DFT results

Within GGA-PBEsol, the (100) SrPt2SnAs surface (P21/m) (9.1 Å thick layer) is found to have a work function of 4.0 eV. the (001) NiAu surface (P4/nmm) (20.8 Å thick layer) was studied in optPBE-vdW, where its work function equals 5.2 eV. the (100) Ti3Ge surface (Cmcm) (9.0 Å thick layer) was studied in r2SCAN+SOC, where its work function equals 3.2 eV. Within r2SCAN+D3(BJ), the (110) MgTiZn2 surface (Fm-3m) (4.5 Å thick layer) is found to have a work function of 3.9 eV. Within r2SCAN+SOC, the (11-20) CdSnAsSb surface (R3m) (6.7 Å thick layer) is found to have a work function of 5.0 eV. Within HSE, the (001) Pd7ZnSb2As2 surface (I4/mmm) (14.9 Å thick layer) is found to have a work function of 4.7 eV. Within r²SCAN, the (110) SnTe3 surface (P4/mmm) (12.6 Å thick layer) (remark: doubtful) is found to have a work function of 4.5 eV. Within HSE, the (001) surface of In3Te (Pnma) (9.7 Å film) is found to have a work function of 3.9 eV.